First-principles data

Compound & Space group & Case & Theory & Remark & Zero-phonon line (ZPL) for hole capture at q = -1 [eV] & Relaxation energy E_rel (hole capture, initial charge -1) [eV] & Luminescence peak if a centre of charge -1 captures a hole radiatively [eV] & PL band width W(300 K) for hole capture by the -1 state [eV] \\
\hline
CuOSbSe₂Sr & P2₁/m & H interstitial (Hᵢ) & r2SCAN with HSE06 band edges & further charges may be stable & 1.18 & 0.42 & 0.76 & 0.37 \\